Calculated properties

## WNi4 (I4/m)
r2SCAN meta-GGA results
ρ$_{ab}$ (phonon-limited, 300 K): 32.96 micro-ohm cm
c-axis ρ$_{e}$-ph at room temperature: 18.72 micro-ohm cm
electron-phonon interaction constant lambda: 0.226
electron mean free path at room temperature: 5.173 nm

## rhombohedral Pb$_{5}$ZnS$_{3}$Se$_{3}$ (#146)
TASK results
calculated energy band gap: 1.8 eV